Calculated properties

PBEsol predicts that ordered RbSbS0.5Te1.5 (No. 1) has a hole mass (harmonic mean over directions) of 1.601 m_e, a shear modulus (Hill average) of 5.36 GPa, a Young's modulus (Hill average) of 14.03 GPa, a Poisson's ratio (Hill average) of 0.308, a longitudinal speed of sound in a polycrystal of 2.081 km/s and a transverse speed of sound in a polycrystal of 1.096 km/s.
HSE06 predicts that Ba2SrPbTe4 (P2/m) has a calculated smallest direct gap of 2.642 eV.
PBEsol gives AsLa3P4Sc2 (No. 71) a bulk modulus of 80 GPa.
r2SCAN predicts that CuMgTiZn (No. 216) ((110) plane strained biaxially by +2%) has a volume of 15.5 Å³ per atom.